{"formula": "monoclinic SrMoF6", "sg": "C2", "xc": "PBEsol", "lattice parameter along the a axis [Å]": 5.423, "length of lattice vector b [Å]": 9.393, "cell length c [Å]": 5.302, "mass density [g/cm^3]": 3.659, "average distance from each atom to its closest neighbor [Å]": 2.016, "average distance between Mo and its 6 nearest neighbours [Å]": 1.958}
{"formula": "rhombohedral AgRu(11-20) surface", "sg": "R-3m", "case": "film thickness 8.1 Å", "xc": "r²SCAN", "specific surface energy [J/m²]": 1.57}
{"formula": "trigonal YScSe2(10-10) surface", "sg": "P-3m1", "case": "film thickness 9.9 Å", "xc": "PBEsol", "work function φ [eV]": 3.50}
{"formula": "orthorhombic Mn4BrClI10", "sg": "Imm2", "xc": "vdW-DF2", "remark": "doubtful: it includes the strain energy of another functional's geometry", "formation energy per atom [eV per atom]": -0.66}
{"formula": "Fe5PtPdNi3", "sg": "Amm2", "case": "(010) surface, 7.2 Å film", "xc": "SOGGA", "remark": "doubtful: it includes the strain energy of another functional's geometry", "specific surface energy [J/m²]": 2.72}
{"formula": "cubic perovskite SrTiO3", "case": "Mn substitutional on Ti (Mn_Ti), 1 in every 8 substituted", "xc": "WC", "net spin magnetisation per cell [μ_B]": 3, "highest spin moment of any atom [μ_B]": 2.522}
{"formula": "monoclinic ScInCrF6(1 0 0) surface", "sg": "C2", "case": "film thickness 5.8 Å", "xc": "r2SCAN+rVV10", "ionization potential (IP) [eV]": 4.61}
{"formula": "ordered ReO3-type FeZrF6", "xc": "OFR2", "electronic density of states near the Fermi level (within about 0.4 eV) [states/eV per atom]": 0.505, "spin polarization around the Fermi energy [%]": -100, "highest spin moment of any atom [μ_B]": 3.702}
{"formula": "trigonal Mg3CuAl3Ge2", "sg": "P31m", "case": "Ni substitutional on Ge (Ni_Ge), 1 in every 6 substituted", "xc": "r²SCAN", "electronic density of states near the Fermi level (within about 0.4 eV) [states/eV per atom]": 0.245}
{"formula": "Fe11Si", "sg": "Cmmm", "xc": "r²SCAN", "remark": "doubtful", "minimum optical phonon frequency ω_min at the Γ point (imaginary modes negative) [cm-1]": 123.2}
{"formula": "orthorhombic ZrMnGe(0 1 0) surface", "sg": "Pnma", "case": "film thickness 7.4 Å", "xc": "r²SCAN", "net magnetic moment μ [Bohr magnetons per atom]": 0.96}
{"formula": "Rb3LaCl6", "sg": "C2/m", "case": "(010) surface, 12.0 Å film", "xc": "HSE06", "ionization potential (IP) [eV]": 7.95}
{"formula": "InGa2B2P5", "sg": "R3m", "case": "(11-20) surface, 3.6 Å film", "xc": "HSE06", "average distance from each atom to its closest neighbor [Å]": 2.062, "extent of the slab's atomic coordinates along the surface normal [Å]": 2.703, "shortest interatomic distance d_min [Å]": 1.854}
{"formula": "CuNiV2O7", "sg": "Cc", "xc": "HSE06", "formation energy per atom [eV per atom]": -1.97}
{"formula": "CuAu-type CuInS2", "case": "Au substitutional on In (Au_In), 1 in every 8 substituted", "xc": "BLYP", "remark": "doubtful", "net spin magnetisation per cell [μ_B]": 0.488, "highest spin moment of any atom [μ_B]": 0.058}
{"formula": "monoclinic Ag8Cu(1 0 0) surface", "sg": "C2/m", "case": "film thickness 8.7 Å", "xc": "vdW-DF3-opt2", "remark": "doubtful: it includes the strain energy of another functional's geometry", "specific surface energy [J/m²]": 1.19}